## tetragonal Th4O4SeS3 (I4mm, No. 107)
HSE03 results
remark: doubtful: it includes the strain energy of another functional's geometry
ThOSe–ThOS mixing energy (P4/nmm endmembers as reference): 8.438 meV per atom

## Th2O2SeS (P4mm)
LDA results
remark: doubtful: it includes the strain energy of another functional's geometry
ThOSe–ThOS mixing energy (P4/nmm endmembers as reference): 11.09 meV per atom